Simulation summary

Compound & Case & Functional & Remark & Result \\
\hline
pristine Cu(111) & reaction C4H10O3P* → C4H10O2P* + O* at a full inhibitor layer of butylphosphonic acid (bound by BuPO3H2 → PC4H10O3* + ½ H2; 5.4 per nm²), lateral cell area: 1.48 nm² & transition-state theory on rev-vdW-DF2//r2SCAN+rVV10 & r2SCAN+rVV10 missed its lab check on layers' densities and losses; other bonds change too; the products may lie far above their lowest places; with estimated vibrations & log10 of the reverse rate constant in s⁻¹ at 250 °C 10.9 \\
bare TiN(100) & reaction MoCl5 → MoCl4* + Cl* at a full inhibitor layer of octylphosphonic acid (bound by OctPO3H2 → PC8H18O3* + ½ H2; 5.0 per nm²), less one molecule per cell,, 1.78 nm² cell, gas at 10 Pa & transition-state theory on optB88-vdW//r2SCAN+rVV10 & not checked against measurements; a product has no bond to the surface, and might desorb; an unconfirmed saddle; each molecule is taken to wait as the bound ion; with estimated vibrations & log10 of the reverse rate constant in s⁻¹ at 400 °C 6.5 \\
OH-terminated a-MoO₃ (4.1 OH/nm²) as a model for molybdenum native oxide & reaction Ru(EtCp)2 → C14H17Ru* + H* (by C-H scission; Ru(EtCp)2 = bis(ethylcyclopentadienyl)ruthenium) at a full inhibitor layer of bis(dimethylamino)dimethylsilane (bound by SiMe2(NMe2)2 + H* → SiC4H12N* + C2H7N; 2.0 per nm²), 1.46 nm² supercell, gas pressure 10 Pa & transition-state theory on optB88-vdW//r2SCAN+rVV10 & not checked against measurements; a structure isn't fully relaxed; from a constrained structure, not a true saddle; its electronic state is in doubt; one patch of a glass that a learned potential made; with estimated vibrations & log10 of the reverse rate constant in s⁻¹ at 250 °C 0.7 \\
pristine Mo(110) & reaction Mo(CO)6 → Mo(CO)6* (between the inhibitors) at a full inhibitor layer of iodoethane (bound by EtI → C2H5* + I*; 2.6 per nm²), less one molecule per cell,, 1.54 nm² supercell, gas pressure 10 Pa & transition-state theory on optB88-vdW//r2SCAN+rVV10 & not checked against measurements; from a constrained structure, not a true saddle; the inhibitors move aside, over an unknown barrier; the top is only an upper limit; the top may be a constrained point on the way into the layer; with estimated vibrations & log10 of the reverse rate constant in s⁻¹ at 250 °C -10.6; log10 of the reaction probability per impingement at T = 250 °C 0.0 \\
bare c-TaN(100) (distorted) & reaction MoCl5 → MoCl4* + Cl* at a full inhibitor layer of 3-hexyne (bound by hexyne → C6H9* + ½ H2; 3.2 per nm²), 1.54 nm² supercell, gas pressure 10 Pa & transition-state theory on r2SCAN+rVV10 & not checked against measurements; each molecule is taken to wait as the bound ion; from a constrained structure, not a true saddle; the ideal slab's distortion is peculiar to this cell; the inhibitors move aside, over an unknown barrier; the top may be a constrained point on the way into the layer; with estimated vibrations & log10 of the reverse rate constant in s⁻¹ at 400 °C 11.1 \\
pristine Ru(0001) & reaction C12H28NSi* → CH2* + C11H26NSi* at a full inhibitor layer of (dimethylamino)dimethyl(octyl)silane (bound by SiMe2(nOct)(NMe2) → SiC12H28N* + ½ H2; 1.9 per nm²), lateral cell area: 1.57 nm² & transition-state theory on optB88-vdW//r2SCAN+rVV10 & r2SCAN+rVV10 missed its lab check on layers' densities and losses; some of the layer's molecules broke further as it was packed; the products may lie far above their lowest places; the reference surface relaxed to a lower form; with estimated vibrations & log10 of the reverse rate constant in s⁻¹ at 250 °C 10.4 \\
bare W(110) & reaction HfCl4 → HfCl3* + Cl* at a full inhibitor layer of butylamine (bound by BuNH2 → C4H10N* + ½ H2; 6.1 per nm²), 1.48 nm² cell, gas at 10 Pa & transition-state theory on rev-vdW-DF2//r2SCAN+rVV10 & not checked against measurements; a higher saddle may lie on the way; from a constrained structure, not a true saddle; the top may be a constrained point on the way into the layer; with estimated vibrations & log10 of the reverse rate constant in s⁻¹ at 250 °C -0.1 \\
a-HfO₂ slab with 6.7 surface OH per nm² & reaction Hf(NEtMe)4 → HfC12H32N4(H)* (in which the surface's O-H bond parts, with what it took from the surface in brackets; Hf(NEtMe)4 = tetrakis(ethylmethylamido)hafnium) at a full inhibitor layer of butanethiol (bound by BuSH + OH* → C4H9S* + H2O; 3.3 per nm²), 1.19 nm² supercell, gas pressure 10 Pa & transition-state theory on optB88-vdW//r2SCAN+rVV10 & not checked against measurements; from a constrained structure, not a true saddle; one patch of a glass that a learned potential made; the top may be a constrained point on the way into the layer; with estimated vibrations & log10 of the reverse rate constant in s⁻¹ at 250 °C 0.9 \\
native cobalt oxide, modelled as wurtzite CoO(0001) with 5.7 bridging OH/nm² & reaction Hf(NO3)4 → Hf(NO3)3* + NO3*, 1.40 nm² supercell, gas pressure 10 Pa & transition-state theory on optB88-vdW//r2SCAN+rVV10 & r2SCAN+rVV10 missed its lab check on sticking probabilities; a lower path may exist; this method nearly closes the oxide's gap & log10 of the reverse rate constant in s⁻¹ at 250 °C 0.7 \\
pristine Pt(111) & reaction Ru(dmpd)2 → C14H21Ru* + H* (by C-H scission; Ru(dmpd)2 = bis(2,4-dimethylpentadienyl)ruthenium), 1.07 nm² supercell, gas pressure 10 Pa & transition-state theory on optB88-vdW//r2SCAN+rVV10 & r2SCAN+rVV10 missed its lab check on sticking probabilities; a higher saddle may lie on the way; its electronic state is in doubt & log10 of the reverse rate constant in s⁻¹ at 250 °C 6.7; log10 of the reaction probability per impingement at T = 250 °C 0.0 \\